Task: estimate the hybrid DFT (HSE06) result for a (11-20) slab of Cs3(B12H12)Cl (R-3m) (outermost layer a half layer of Cs, subsurface 2 H, from the bulk band edges).
Answer: electron affinity χ -0.19 eV